Compound  Symmetry  Case  Functional  Remark  Result
diamond cubic Si  -  F$_\text{i}$-Pt$_\text{Si}$ associate, net charge +1, Cs with pseudo-C3v symmetry  HSE06 at r2SCAN's lattice  further local modes may be missing  bond length r(F–Si) at the defect centre (64-site cell, one-point Brillouin-zone sampling) 1.621 angstrom
α-quartz SiO$_{2}$  P3$_{2}$21, #154  Hf$_\text{Si}$-F$_\text{O}$ associate, defect charge +1, C1 point symmetry  r2SCAN meta-GGA  further local modes may be missing  fluorine–silicon bond distance in the defect center 1.579 angstrom; total spin magnetic moment 0 μB
4H-SiC  P6$_{3}$mc, #186  Si$_\text{C}$-F$_\text{C}$ associate, 4H host, C1-symmetric defect of net charge +3  HSE06 at r2SCAN's lattice  the structure may be metastable in r2SCAN  length of the shortest F–Si bond at the defect center 1.807 angstrom
zircon-type HfSiO$_{4}$  -  F$_\text{O}$, charge state +1, Cs symmetry  PBEsol at r2SCAN's lattice  -  fluorine–silicon bond distance in the defect center 1.687 angstrom